Y2CoIrSi4 (space group Amm2) by r²SCAN => modulus of the iridium nuclear quadrupole coupling e²Qq/h 164 MHz, highest pure quadrupole resonance frequency of iridium 82.0 MHz
monoclinic FeAg2SbO6 (space group P21/c, No. 14) by r2SCAN+U => modulus of the antimony nuclear quadrupole coupling e²Qq/h 86.7 MHz, highest pure quadrupole resonance frequency of antimony 23.5 MHz
tetragonal Al2PtIrLa (space group P4/nmm, No. 129) by r²SCAN => modulus of the iridium nuclear quadrupole coupling e²Qq/h 547 MHz, highest pure quadrupole resonance frequency of iridium 274 MHz, Vzz at the Pt nucleus -5.54 ×10²¹ V/m², Pt-site field-gradient asymmetry parameter 0.00
tetragonal In5IrNa (space group P4/mmm, No. 123) by r²SCAN => modulus of the iridium nuclear quadrupole coupling e²Qq/h 43.3 MHz, highest pure quadrupole resonance frequency of iridium 21.7 MHz
triclinic C15H12AuNO2 (space group P-1, No. 2) by r2SCAN+rVV10 => modulus of the gold nuclear quadrupole coupling e²Qq/h 1227 MHz, highest pure quadrupole resonance frequency of gold 615 MHz
tetragonal IrMgLa2Ca (space group P4/mmm, No. 123) by r²SCAN => modulus of the lanthanum nuclear quadrupole coupling e²Qq/h 31.5 MHz, highest pure quadrupole resonance frequency of lanthanum 6.56 MHz
tetragonal Ga6Ir4Ca (space group I-42m, No. 121) by r²SCAN => modulus of the iridium nuclear quadrupole coupling e²Qq/h 489 MHz, highest pure quadrupole resonance frequency of iridium 245 MHz
orthorhombic AlIrSc (space group Pnma, No. 62) by r²SCAN => modulus of the iridium nuclear quadrupole coupling e²Qq/h 437 MHz, highest pure quadrupole resonance frequency of iridium 221 MHz
monoclinic AuCuY2 (space group P21/m, No. 11) by r²SCAN => modulus of the gold nuclear quadrupole coupling e²Qq/h 276 MHz, highest pure quadrupole resonance frequency of gold 148 MHz
Ca2AuZn4Ge3 (space group P-4m2) by r²SCAN => modulus of the gold nuclear quadrupole coupling e²Qq/h 200 MHz, highest pure quadrupole resonance frequency of gold 100 MHz
tetragonal PdIrBa2N (space group P4/mmm, No. 123) by r2SCAN+rVV10 => modulus of the iridium nuclear quadrupole coupling e²Qq/h 1319 MHz, highest pure quadrupole resonance frequency of iridium 660 MHz
Ca2NiIrN2 (space group P42/mnm) by r²SCAN => modulus of the iridium nuclear quadrupole coupling e²Qq/h 1136 MHz, highest pure quadrupole resonance frequency of iridium 568 MHz
rhombohedral Au3Ir3RhLa8 (space group R-3m, No. 166) by r²SCAN => modulus of the gold nuclear quadrupole coupling e²Qq/h 29.0 MHz, highest pure quadrupole resonance frequency of gold 14.5 MHz
LaIrGe3 (space group I4mm) by r²SCAN => modulus of the iridium nuclear quadrupole coupling e²Qq/h 215 MHz, highest pure quadrupole resonance frequency of iridium 108 MHz
monoclinic IrMg (space group C2/m, No. 12) by r²SCAN => modulus of the iridium nuclear quadrupole coupling e²Qq/h 218 MHz, highest pure quadrupole resonance frequency of iridium 122 MHz
tetragonal Au4Sc4La5 (space group I4/m, No. 87) by r²SCAN => modulus of the gold nuclear quadrupole coupling e²Qq/h 328 MHz, highest pure quadrupole resonance frequency of gold 186 MHz
tetragonal AuCs2Br4 (space group P4/mmm, No. 123) by r2SCAN+rVV10 => modulus of the gold nuclear quadrupole coupling e²Qq/h 278 MHz, highest pure quadrupole resonance frequency of gold 139 MHz
orthorhombic HgCsF5 (space group Imma, No. 74) by r²SCAN => modulus of the mercury nuclear quadrupole coupling e²Qq/h 267 MHz, highest pure quadrupole resonance frequency of mercury 134 MHz
tetragonal AgIrMg2 (space group P4/mmm, No. 123) by r²SCAN => modulus of the iridium nuclear quadrupole coupling e²Qq/h 335 MHz, highest pure quadrupole resonance frequency of iridium 168 MHz
hexagonal AlIr3Hf2 (space group P63/mmc, No. 194) by r²SCAN => modulus of the iridium nuclear quadrupole coupling e²Qq/h 486 MHz, highest pure quadrupole resonance frequency of iridium 254 MHz
tetragonal Cd2HgMgS4 (space group I-42m, No. 121) by r2SCAN+rVV10 => modulus of the mercury nuclear quadrupole coupling e²Qq/h 27.7 MHz, highest pure quadrupole resonance frequency of mercury 13.8 MHz
rhombohedral calcium iridate (space group R-3c, No. 167) by r²SCAN => modulus of the iridium nuclear quadrupole coupling e²Qq/h 169 MHz, highest pure quadrupole resonance frequency of iridium 84.6 MHz
tetragonal AlAuSc2 (space group P4/mmm, No. 123) by r²SCAN => modulus of the gold nuclear quadrupole coupling e²Qq/h 61.0 MHz, highest pure quadrupole resonance frequency of gold 30.5 MHz
triclinic Ir2Ni5Mo2 (space group P-1, No. 2) by r²SCAN => modulus of the iridium nuclear quadrupole coupling e²Qq/h 115 MHz, highest pure quadrupole resonance frequency of iridium 62.3 MHz